Simulation summary

PBEsol predicts that an iron substitutional on vanadium in TaNb4VN6 in R3 (sublattice concentration 1/4) has a density of states within about 0.4 eV of the Fermi level of 0.252 states/eV per atom, a spin polarisation near the Fermi level of -1.25 %, a net spin moment of the cell of 3.018 μB and a largest spin moment on one atom of 2.781 μB.

LDA gives MgTiN2(11-20) in R-3m (7.5 Å thick film) an electron affinity of 3.97 eV.

PBEsol predicts that Y substituting for Ca in CaSnO3 in R-3 (1 in 8) has a substitution energy of -0.09 eV.

r²SCAN predicts that a substitutional strontium dopant in rhombohedral Bi (sublattice concentration 1/32) has a lattice constant a of 4.523 Å, a lattice constant c of 12.43 Å, a mean distance from the doped site to its 6 nearest neighbours of 3.438 Å and a change in volume per atom of -0.180 %.

r²SCAN predicts that MgTeO4 in F-43m has an onset of strong absorption (10 per μm) of 4.626 eV, a reflectance at 589 nm of 3.727 %, a refractive index at 589 nm of 1.478, an extinction coefficient at 589 nm of 0.000, a refractive index at 193 nm of 1.304 and an extinction coefficient at 193 nm of 0.004.

HSE06 predicts that Sr2FeAuO6 in R-3 (remark: not the ground state) has a net magnetic moment of 0.50 μB/atom.

HSE06 gives Ni substituting for Pd (next to 6 In and 3 U) in UPdIn in P-62m (11.1% Ni) a density of states within about 0.4 eV of the Fermi level of 0.463 states/eV per atom, a spin polarisation near the Fermi level of 12.78 %, a net spin moment of the cell of 20.66 μB and a largest spin moment on one atom of 2.057 μB.

rev-vdW-DF2 predicts that neutral interstitial hydrogen in ordered Rb0.8K0.2I in Immm (supercell of 30 atoms) has a net spin moment of the cell of 1 μB.